r2SCAN ΔSCF on r2SCAN+rVV10 geometries gives a surface Mo atom (bonded to H, O and 10 Mo; 1.2 Å below the adsorbate-free surface's top heavy atom; one of 2 alike) beside reacted AsH3 (split into AsH (on Mo) and 2 × H (on Mo)) on half-monolayer (2×1) phase of O in triply coordinated sites on Mo(110) (adsorbate coverage of 0.89 per nm²) (remark: its lab check passed, but had no case like this; other products may be lower) a core-level Mo 3d5/2 binding energy (from the Fermi level, calibrated to one measured line) of 228.05 eV, a core-level Mo 3d5/2 binding-energy shift (relative to the substrate's own line) of 0.16 eV, an initial-state part of the Mo 3d5/2 shift (relative to the substrate's own line) of 0.25 eV and a final-state (screening) part of the Mo 3d5/2 shift (relative to the substrate's own line) of -0.09 eV.